1. Cu2SCl (space group I-42d): r2SCAN width of the clear window above the lowest plasmon 0.18 eV, width of the hyperbolic range of photon energy 0.00 eV, chroma C* 43, lightness L* 43, redness a* -30, yellowness b* 31
2. MgZr₂N₃ (space group Pnma): r2SCAN width of the clear window above the lowest plasmon 0.82 eV, width of the hyperbolic range of photon energy 0.00 eV, chroma C* 39, lightness L* 47, redness a* 39, yellowness b* 0.0
3. rock-salt lutetium monotelluride (space group Fm3̄m): r2SCAN+rVV10 width of the clear window above the lowest plasmon 0.00 eV, width of the hyperbolic range of photon energy 0.00 eV, chroma C* 39, lightness L* 70, redness a* -2, yellowness b* 39
4. Na₃Sc₃Zr₂O₆N₂ (space group R3̄m): r2SCAN+rVV10 width of the clear window above the lowest plasmon 0.53 eV, width of the hyperbolic range of photon energy 1.48 eV, chroma C* 16, lightness L* 45, redness a* -7, yellowness b* -15
5. In2NbS2 (space group P63/mmc): r2SCAN width of the clear window above the lowest plasmon 0.00 eV, width of the hyperbolic range of photon energy 0.54 eV, chroma C* 10, lightness L* 78, redness a* 7, yellowness b* 7
6. Ca₂LaNdO₄ (space group Imma): r2SCAN width of the clear window above the lowest plasmon 0.00 eV, width of the hyperbolic range of photon energy 0.00 eV, chroma C* 42, lightness L* 67, redness a* -6, yellowness b* 42
7. bismuth tetroxide (space group P4₂/mnm): r2SCAN width of the clear window above the lowest plasmon 0.77 eV, width of the hyperbolic range of photon energy 0.00 eV, chroma C* 18, lightness L* 43, redness a* -5, yellowness b* -17
8. rock-salt titanium mononitride (space group Fm3̄m): r2SCAN width of the clear window above the lowest plasmon 0.00 eV, width of the hyperbolic range of photon energy 0.00 eV, chroma C* 54, lightness L* 87, redness a* -3, yellowness b* 54
9. CaSc₃O₃N (space group Pm3̄m): r2SCAN width of the clear window above the lowest plasmon 1.71 eV, width of the hyperbolic range of photon energy 0.00 eV, chroma C* 76, lightness L* 89, redness a* -8, yellowness b* 76
10. Na₇Ca₂Pd (space group P4/mmm): r2SCAN width of the clear window above the lowest plasmon 0.05 eV, width of the hyperbolic range of photon energy 0.00 eV, chroma C* 7, lightness L* 94, redness a* -1, yellowness b* 7
11. CaY₅P₂S₄ (space group C2/m): r2SCAN width of the clear window above the lowest plasmon 0.36 eV, width of the hyperbolic range of photon energy 0.00 eV, chroma C* 33, lightness L* 34, redness a* 23, yellowness b* -24
12. Cu₂SeS₃ (space group P2₁): r2SCAN+rVV10 width of the clear window above the lowest plasmon 0.00 eV, width of the hyperbolic range of photon energy 0.00 eV, chroma C* 23, lightness L* 51, redness a* -11, yellowness b* -20